DFT results

With MS0, we obtain for PtAgIn6 (P-6m2) a volume of 23.2 Å³/atom.